Calculations on WMoSiGe3 (space group Amm2) with PET-OMAD-S (machine-learned potential) yield a volume of 14.5 Å³/atom. Calculations on ScAlSe2O6F2 (space group Pm) with DFT-r2SCAN yield a volume of 13.1 Å³/atom. Calculations on Si3GeO8 (space group Pmmm) with PET-OMAD-S (machine-learned potential) yield a volume of 8.2 Å³/atom. Calculations on Ba3S2Te (space group P-3m1) with DFT-r2SCAN yield a volume of 36.4 Å³/atom.